Calculated properties

* gold germanide (Au₃Ge) (Pm3̄m): GGA-PBEsol volume per atom 17 A^3/atom